DFT results

Crystal, Symmetry, System, Theory, Hydrolysis reaction energy ΔE for NH3 generation [eV per H₂O]
Sc2Ti2N3, C2/m, anion: N, r²SCAN, -3.57
Mg3SbN, Pm-3m, anion: N, HSE06, -2.15
BaZn(CN2)2, Pbca, anion: N, r²SCAN, -0.71
Si2ON2, Cmc21, anion: N, r²SCAN, -0.98
Hf2TiN3, I4/mmm, anion: N, r²SCAN, -1.79
Li2HfN2, P-3m1, anion: N, r²SCAN, -2.23